C5H5I3GaN (#14), on the lattice of C5H5Br3GaN by PET-MAD-S 1.6+D3(BJ) (machine-learned potential) => shear modulus (Hill average) 7.87 GPa, Young's modulus (Hill average) 21.03 GPa, Poisson's ratio (Hill average) 0.336
Co4 Fe3 Ga1 (#123) by PET-OMat-S (machine-learned potential) => shear modulus (Hill average) 84.09 GPa, Young's modulus (Hill average) 218.7 GPa, elastic constant C11 243.1 GPa, elastic constant C12 148.7 GPa, elastic constant C13 154.3 GPa, elastic constant C33 243.0 GPa
As3 Ga3 In2 Sb2 (#160) by PET-OMAD-S (machine-learned potential) => shear modulus (Hill average) 24.19 GPa, Young's modulus (Hill average) 62.69 GPa, elastic constant C11 86.13 GPa, elastic constant C12 32.93 GPa, elastic constant C13 30.11 GPa, elastic constant C33 103.0 GPa
Ag1 Al6 Ni1 Rh4 (#12) by MACE-MPA-0 (machine-learned potential) => shear modulus (Hill average) 69.47 GPa, Young's modulus (Hill average) 183.7 GPa, Poisson's ratio (Hill average) 0.322, longitudinal speed of sound in a polycrystal 5.957 km/s, transverse speed of sound in a polycrystal 3.052 km/s, elastic Debye temperature 425.0 K
Ba1 Cs2 Te4 Zn2 (#12) by r²SCAN => shear modulus (Hill average) 10.33 GPa, Young's modulus (Hill average) 25.57 GPa, Poisson's ratio (Hill average) 0.238, longitudinal speed of sound in a polycrystal 2.497 km/s, transverse speed of sound in a polycrystal 1.464 km/s
Co2 Ni1 Zn1 Zr4 (#166) by SevenNet-l3i5 (machine-learned potential) => shear modulus (Hill average) 20.86 GPa, Young's modulus (Hill average) 59.56 GPa, elastic constant C11 161.3 GPa, elastic constant C12 123.6 GPa, elastic constant C13 123.2 GPa, elastic constant C33 170.3 GPa
Al1 As2 N1 Sb2 (#164) by PET-OMAD-S (machine-learned potential) => shear modulus (Hill average) 30.46 GPa, Young's modulus (Hill average) 82.33 GPa, elastic constant C11 128.0 GPa, elastic constant C12 86.01 GPa, elastic constant C13 69.63 GPa, elastic constant C33 125.4 GPa
Pt1 S2 Se2 Ti1 (#164), on the lattice of TiSnS2Se2 by rVV10 => shear modulus (Hill average) 13.80 GPa, Young's modulus (Hill average) 33.41 GPa, elastic constant C11 98.79 GPa, elastic constant C12 25.56 GPa, elastic constant C13 5.81 GPa, elastic constant C33 7.48 GPa
C1 Ge6 Pb1 Si6 (#8) by PET-OMAD-S (machine-learned potential) => shear modulus (Hill average) 41.56 GPa, Young's modulus (Hill average) 105.6 GPa, Poisson's ratio (Hill average) 0.270, longitudinal speed of sound in a polycrystal 5.222 km/s, transverse speed of sound in a polycrystal 2.930 km/s, elastic Debye temperature 356.6 K
Hf1 P6 Sc8 (#148), at 1.5 GPa by PET-OMAD-S (machine-learned potential) => shear modulus (Hill average) 32.72 GPa, Young's modulus (Hill average) 81.95 GPa, elastic constant C11 137.3 GPa, elastic constant C12 59.07 GPa, elastic constant C13 47.68 GPa, elastic constant C33 41.67 GPa
Al2 Ru3 Ti2 W1 (#99) by SevenNet-0 (machine-learned potential) => shear modulus (Hill average) 58.26 GPa, Young's modulus (Hill average) 159.3 GPa, elastic constant C11 270.4 GPa, elastic constant C12 166.2 GPa, elastic constant C13 169.9 GPa, elastic constant C33 251.0 GPa
Hf1 Se1 Te3 (#40) by SevenNet-l3i5 (machine-learned potential) => shear modulus (Hill average) 10.88 GPa, Young's modulus (Hill average) 27.51 GPa, Poisson's ratio (Hill average) 0.265, longitudinal speed of sound in a polycrystal 2.233 km/s, transverse speed of sound in a polycrystal 1.263 km/s, elastic Debye temperature 132.9 K
Mg3CdBeSeTe4 (Cm) by PBEsol => shear modulus (Hill average) 14.71 GPa, Young's modulus (Hill average) 39.42 GPa, Poisson's ratio (Hill average) 0.340, longitudinal speed of sound in a polycrystal 3.709 km/s, transverse speed of sound in a polycrystal 1.826 km/s
Bi2 Hf6 Hg1 (#189) by SevenNet-l3i5 (machine-learned potential) (remark: doubtful: it relaxed to a cell whose proportions differ from the given one's by over 8%) => shear modulus (Hill average) 25.24 GPa, Young's modulus (Hill average) 70.57 GPa, elastic constant C11 140.8 GPa, elastic constant C12 106.1 GPa, elastic constant C13 102.2 GPa, elastic constant C33 135.0 GPa
Bi3 Mg4 Rb1 (#123) by PET-OMAD-S+D3(BJ) (machine-learned potential) => shear modulus (Hill average) 15.41 GPa, Young's modulus (Hill average) 39.10 GPa, elastic constant C11 59.06 GPa, elastic constant C12 13.90 GPa, elastic constant C13 15.47 GPa, elastic constant C33 46.69 GPa
La2Pd2Au3 (C2/m) by PET-OMAD-S (machine-learned potential) => shear modulus (Hill average) 28.79 GPa, Young's modulus (Hill average) 78.73 GPa, Poisson's ratio (Hill average) 0.367, longitudinal speed of sound in a polycrystal 3.364 km/s, transverse speed of sound in a polycrystal 1.539 km/s, elastic Debye temperature 186.9 K
Al1 Br1 O1 (#59) by rev-vdW-DF2 => shear modulus (Hill average) 32.88 GPa, Young's modulus (Hill average) 80.62 GPa, Poisson's ratio (Hill average) 0.226
Fe2 Ga3 (#164) by MACE-MPA-0 (machine-learned potential) => shear modulus (Hill average) 48.81 GPa, Young's modulus (Hill average) 127.2 GPa, elastic constant C11 167.0 GPa, elastic constant C12 93.12 GPa, elastic constant C13 48.85 GPa, elastic constant C33 256.8 GPa
Cl6 Na3 Sc1 (#146) by PET-OMat-S (machine-learned potential) => shear modulus (Hill average) 9.12 GPa, Young's modulus (Hill average) 23.97 GPa, elastic constant C11 34.86 GPa, elastic constant C12 16.72 GPa, elastic constant C13 15.04 GPa, elastic constant C33 31.34 GPa
TaCoSi (P-42m) by PET-OMat-S (machine-learned potential) => shear modulus (Hill average) 80.44 GPa, Young's modulus (Hill average) 210.1 GPa, highest zone-centre vibration of the computed cell 363.4 cm⁻¹, energy relative to the F-43m order 304.2 meV/atom, Poisson's ratio (Hill average) 0.306, longitudinal speed of sound in a polycrystal 5.436 km/s
Br1 Mg1 Sb1 Te2 (#12), on the lattice of MgSbTe2I by r²SCAN => shear modulus (Hill average) 10.70 GPa, Young's modulus (Hill average) 25.98 GPa, Poisson's ratio (Hill average) 0.214, longitudinal speed of sound in a polycrystal 2.485 km/s, transverse speed of sound in a polycrystal 1.499 km/s
Mn5 Pt6 Ru1 (#12) by MACE-MPA-0 (machine-learned potential) (remark: not the ground state) => shear modulus (Hill average) 73.49 GPa, Young's modulus (Hill average) 193.5 GPa, Poisson's ratio (Hill average) 0.317, longitudinal speed of sound in a polycrystal 4.373 km/s, transverse speed of sound in a polycrystal 2.265 km/s, elastic Debye temperature 306.5 K
Co2NiCu (P21/m) by EAM (force field) => shear modulus (Hill average) 68.84 GPa, Young's modulus (Hill average) 181.5 GPa, Poisson's ratio (Hill average) 0.318, longitudinal speed of sound in a polycrystal 5.395 km/s, transverse speed of sound in a polycrystal 2.785 km/s, elastic Debye temperature 414.6 K
Al1 Ga3 N1 P3 (#25) by GFN1-xTB (tight binding) => shear modulus (Hill average) 39.73 GPa, Young's modulus (Hill average) 100.8 GPa, Poisson's ratio (Hill average) 0.269, Vickers hardness (empirical estimate) 5.999 GPa, longitudinal speed of sound in a polycrystal 5.882 km/s, transverse speed of sound in a polycrystal 3.307 km/s